Calculated properties

Formula  Symmetry  Case  Method  Remark  Result
ε-Mg$_{23}$Al$_{30}$  -  (10-11) slab, Al termination above Mg  r2SCAN meta-GGA  -  workfunction 3.91 eV
KNH2  P21/m  (110) surface, ending in H over H and KN  r²SCAN+rVV10  -  specific surface energy 0.19 J/m²
beta-cadmium diphosphide  P4$_{3}$2$_{1}$2  P vacancy (V$_\text{P}$), site 8b at 0.02 0.02 0.63  DD-RSH-CAM  further charges may be stable  trap level E$_{t}$ − E$_{v}$ (+/0) 1.05 eV; trap depth E$_{c}$ − E$_{t}$ (+/0) 1.15 eV; trap level E$_{t}$ − E$_{v}$ (0/-) 1.16 eV; trap depth E$_{c}$ − E$_{t}$ (0/-) 1.04 eV
Ba5LaO6  C2/m  (001) surface, ending in half a plane of Ba over 3 O  r2SCAN meta-GGA  -  workfunction 2.72 eV
Ba$_{3}$CaRu$_{2}$O$_{9}$  P-3m1  (01-12) slab, a half-occupied layer of O termination above BaRu  r2SCAN meta-GGA  -  specific surface energy 0.94 J/m²
CsTl  Fddd  (001) slab, Cs termination above Cs and 2 Tl, from the bulk band edges  HSE06 hybrid DFT  -  ionisation energy 1.95 eV
Ca$_{3}$Fe$_{3}$N$_{5}$  P-1  (100) slab, N termination above Ca, from the bulk band edges  HSE06 hybrid DFT  -  ionisation energy 3.59 eV
AgCuGa2O4  P-6m2  Ga vacancy  r²SCAN with HSE06 band edges  further charges may be stable  trap level E$_{t}$ − E$_{v}$ (2-/3-) 0.66 eV; trap depth E$_{c}$ − E$_{t}$ (2-/3-) 0.99 eV
Mg6CdZnO8  P4/mmm  Dy on Cd's site, in the growth that favours it most  r²SCAN with HSE06 band edges  further charges may be stable  defect formation energy at mid-gap 0.76 eV
V$_{7}$S$_{8}$  P-1  (-221) slab, V$_{5}$S$_{6}$ (out of V$_{7}$S$_{8}$) termination above V$_{7}$S$_{8}$  r2SCAN meta-GGA  -  workfunction 4.72 eV
aluminum orthotantalate (AlTaO$_{4}$)  Pbcn  Mg-on-Al substitution (Mg$_\text{Al}$)  r²SCAN with HSE06 band edges  -  unpaired-spin count for q = +1 0.00; unpaired-spin count for q = 0 1; unpaired-spin count for q = -1 0.00
anhydrous calcium tartrate (C$_{4}$H$_{4}$CaO$_{6}$)  C2/c  Cl-on-O substitution (Cl$_\text{O}$), site 8f at 0.1 0.46 0.8, in equilibrium with the phases into which the crystal would decompose  r²SCAN+rVV10 with HSE06 band edges  -  defect formation energy at mid-gap 2.42 eV
Ga$_{3}$AlP$_{4}$  P-43m  Fe-on-Ga substitution (Fe$_\text{Ga}$), in the growth that favours it most  r²SCAN with HSE06 band edges  -  ΔE$_{f}$(q = +2) with the Fermi energy at the VBM 2.48 eV; ΔE$_{f}$(q = +1) with the Fermi energy at the VBM 1.79 eV; ΔE$_{f}$(q = 0) with the Fermi energy at the VBM 1.57 eV; ΔE$_{f}$(q = -1) with the Fermi energy at the VBM 2.62 eV; ΔE$_{f}$(q = -2) with the Fermi energy at the VBM 4.79 eV
C15b Laves phase CaMgNi$_{4}$  -  (111) slab, Ni termination above Mg  r2SCAN meta-GGA  -  workfunction 3.64 eV
diamond cubic Si  Fd-3m  Al on Si's site next to interstitial Na  HSE06 hybrid DFT  -  pair binding energy (Fermi level at the valence band maximum, positive means attraction) 0.62 eV; pair binding energy (Fermi level in the middle of the gap, positive means attraction) 0.62 eV; pair binding energy (Fermi level at the conduction band minimum, positive means attraction) 0.62 eV; pair binding energy (neutral defects, positive means attraction) 1.76 eV
La$_{2}$CF$_{2}$  P-3m1  (01-12) slab, LaF termination above C, from the bulk band edges  HSE06 hybrid DFT  -  conduction band minimum below the vacuum level 1.65 eV
beta-trisilicon tetranitride  -  P–H complex (P$_\text{Si}$–H$_\text{i}$)  HSE06 hybrid DFT  some electrons of P_Si–H_i(-4) may be the host's own; P_Si–H_i(-4) may not be converged; shallow levels aren't counted  lowest stable charge state q$_{min}$ -4 e
LiNbO3-type MgTiO3  R3c  Cl on O's site, in the growth that favours it most  r²SCAN with HSE06 band edges  further charges may be stable  ΔE$_{f}$(q = +1) with the Fermi energy at the VBM -1.61 eV; ΔE$_{f}$(q = 0) with the Fermi energy at the VBM 2.66 eV
Cu2MoS4  P-42m  Nb on Mo's site  HSE06 hybrid DFT  -  trap level E$_{t}$ − E$_{v}$ (0/-) 0.46 eV; trap depth E$_{c}$ − E$_{t}$ (0/-) 1.37 eV
Ba5Al5Sn  P-6m2  neutral Sn vacancy, Sn-rich  r2SCAN meta-GGA  -  formation energy before relaxation 2.50 eV
La3AgGeS7  P63  (11-20) surface, ending in La over S  r2SCAN meta-GGA  -  filled surface-state position with respect to the VB maximum 0.67 eV; unoccupied surface-state depth (E$_{c}$ − E$_{ss}$) 0.57 eV; isotropic surface stress f (tensile positive) 0.4 N/m
Mg$_{3}$VBr$_{8}$  R-3m  -  HSE06 hybrid DFT  -  computed E$_{g}$ (monolayer) 4.42 eV
Y4PdGa12  Im-3m  (110) surface, ending in 2 Ga over Y2PdGa2  r2SCAN meta-GGA  -  workfunction 4.32 eV
SbO$_{2}$F  Cc  W-on-Sb substitution (W$_\text{Sb}$)  HSE06 hybrid DFT  further charges may be stable  trap level E$_{t}$ − E$_{v}$ (+/0) 3.18 eV; trap depth E$_{c}$ − E$_{t}$ (+/0) 0.05 eV